Simulation summary

formula  case  theory  remark  result
amorphous La39Hf32Al29 oxide  -  r2SCAN+rVV10  a learned potential made the glass  glass-limit thermal conductivity at 300 K from Cahill's formula 0.86 W/(m K); Cahill-Pohl minimum thermal conductivity at high temperature 0.94 W/(m K); longitudinal speed of sound 4.76 km/s; v$_{T}$ 2.51 km/s
amorphous La2Si2O7  C on O's site, mean over sites  HSE  this method missed its lab check; a learned potential made the glass  vertical level position in the gap measured from E$_{V}$, charge change -2 to -1 2.58 eV; E$_{CBM}$ − ε$_{vert}$(-2→-1) 3.25 eV